[r2SCAN meta-GGA] Ca3Au2Zn9 (Immm): C_abs/V of a small sphere in water (400–700 nm) = 18 μm²/μm³, C_abs/V of a small sphere in water (700–1350 nm) = 3.4 μm²/μm³
[r2SCAN meta-GGA] Ni5Co3 (Cmmm): Co–Co nearest-neighbor distance = 2.42 Å, Ni–Ni nearest-neighbor distance = 2.44 Å, closest Co–Ni contact distance = 2.46 Å
[r²SCAN+rVV10] ZrDy3Cs3S8 (R-3m): hole eff. mass (ab plane) = 0.60 m_0, m*h,∥c = 13 m_0
[r2SCAN meta-GGA] Nb4Sr5O15 (P-3c1): electron effective mass mn* (density of states) = 1.8 m_0, effective density of states at the conduction band edge at room temperature = 6.1e+19 per cm³, energy offset of the second conduction band from the first = 0.00 eV, hole eff. mass = 6.6 m_0, valence-band density-of-states effective mass = 14 m_0, effective density of states in the valence band at room temperature = 1.3e+21 per cm³
[r2SCAN meta-GGA] BiP5O14 (Pnma): energy separation ΔE to the next valence band = 0.00 eV
[r²SCAN shifted to the HSE06 gap] Li4Y3InS8 (R-3m): calculated optical absorption onset relative to Eg = 0.15 eV, direct absorption onset at α = 10 μm⁻¹ = 3.63 eV, absorption coefficient at 589 nm from direct transitions = 0.00 per μm, ideal solar cell efficiency for a 0.5 μm thick absorber with direct absorption only = 14.1 %
[r2SCAN meta-GGA] Sn6Rh7Sc4 (Im-3m), Sn-119 Mossbauer data: Sn isomer shift δ (vs. CaSnO3 or SnO2) = 1.61 mm/s, ΔEQ(Sn) = -0.04 mm/s, Vzz(Sn) = 0.48 ×10²¹ V/m², EFG asymmetry parameter η at the Sn site = 0.00
[r2SCAN meta-GGA] SrMg3Rh2 (P6/mmm): (ρλ)_max (worst transport axis) = 30.4 ×10⁻¹⁶ Ω m²
[r2SCAN meta-GGA] Pd6NiCo (P4/mmm): (ρλ)_max (worst transport axis) = 8.06 ×10⁻¹⁶ Ω m², current spin polarization = 36 %
[r2SCAN meta-GGA] Zn4AuZr5 (P4/mmm): enthalpy of formation = -0.3 eV atom⁻¹
[r²SCAN+rVV10] KLiTcBr6 (P-31c): Vzz(K) = -0.86 ×10²¹ V/m², EFG asymmetry parameter η at the K site = 0.00, magnitude of the K quadrupole coupling constant = 1.26 MHz, position of the highest-frequency peak in the potassium NQR spectrum = 0.629 MHz, Vzz(Li) = 0.011 ×10²¹ V/m², EFG asymmetry parameter η at the Li site = 0.02
[HSE06 hybrid DFT] AlScLa2O6 (P2_1/c): calculated minimum direct band gap = 5.93 eV, calculated band gap with SOC = 5.92 eV
[r2SCAN meta-GGA] Li2O2 (Immm): enthalpy of formation = -1.5 eV atom⁻¹ [measured: Li2O2 (P63/mmc): formation enthalpy -634.3 kJ/mol (298 K)]
[r2SCAN meta-GGA] HoB6 (Pm-3m): mean Bader atomic volume of holmium = 15.7 Å3, mean Bader atomic volume of boron = 8.7 Å3
[r2SCAN meta-GGA] Ag2GeF7 (C2/c): ΔE_hull = 63 meV/atom, cohesive energy per atom = 3.50 eV atom⁻¹, D_calc = 4.34 g/cm^3
[r²SCAN+rVV10] ZnBaOTe (P3m1): average Bader charge of Ba = 1.51 e, average Bader charge of Zn = 0.75 e, average Bader charge of O = -1.38 e, average Bader charge of Te = -0.89 e
[r²SCAN+U+rVV10] FeCuTlBr5 (C2/c): Vzz(Tl) = 5.49 ×10²¹ V/m², EFG asymmetry parameter η at the Tl site = 0.21, Vzz(Cu) = -8.53 ×10²¹ V/m², EFG asymmetry parameter η at the Cu site = 0.20, magnitude of the Cu quadrupole coupling constant = 45.4 MHz, position of the highest-frequency peak in the copper NQR spectrum = 22.8 MHz
[r²SCAN+U] BaCo(AsO4)2 (R-3): mean Bader atomic volume of barium = 25.0 Å3, mean Bader atomic volume of cobalt = 6.5 Å3, mean Bader atomic volume of arsenic = 7.6 Å3, mean Bader atomic volume of oxygen = 13.7 Å3
[r2SCAN meta-GGA] ZnIr2Sc (P4/mmm): reflection dip wavelength λ_dip = 400 nm, reflectance R(λ_dip) = 39 %
[r2SCAN meta-GGA] IrRhZr4 (I422): shear modulus μ = 23.4 GPa, elastic modulus = 66.2 GPa, Poisson ratio = 0.42, D_calc = 9.06 g/cm^3, hydrostatic bulk modulus = 129 GPa, universal anisotropy index A^U = 4.2
[r²SCAN shifted to the HSE06 gap] Zr3Mn2S8 (C2/m): principal refractive index at 589 nm (axis inclined 26° to c) = 3.44, index of refraction at 31° to the a-axis for a wavelength of 589 nm = 3.60, refractive index along the b axis at 589 nm = 3.69
[r2SCAN meta-GGA] LiRbF3 (P2_1/c): b-axis hole mass mh,b = 5.6 m_0, m* of holes at 18° from the a-axis = 6.7 m_0, effective hole mass along a direction tilted 18° from the normal to the a–b plane = 28 m_0
[r²SCAN+U] Mn3P2O8 (P2_1/c): ΔE_hull = 9 meV/atom, D_calc = 3.36 g/cm^3 [measured: Mn3P2O8 (phase not stated): density 3.798 g/cm³ (X-ray cell)]
[r2SCAN meta-GGA] Ga10ZnLa2 (I4/mmm): (ρλ)_max (worst transport axis) = 81.0 ×10⁻¹⁶ Ω m²